DFT results

formula  case  theory  remark  lattice thermal conductivity κ_L at 300 K for a boundary mean free path of 20 nm [W m-1 K-1]  lattice thermal conductivity κ_L at 300 K for a boundary mean free path of 100 nm [W m-1 K-1]  lattice thermal conductivity κ_L at 300 K for a boundary mean free path of 1000 nm [W m-1 K-1]
wurtzite AlN  H interstitial (H_i), charge state +1, free-carrier scattering neglected, defect concentration 1 × 10²⁰ cm⁻³, directionally averaged  r2SCAN + T-matrix and Boltzmann transport  this method missed its lab check on dopants that give free carriers; the defect's scattering is probably a little low; rough, as an atom is too loosely held to be harmonic  27.8  56.9  89.9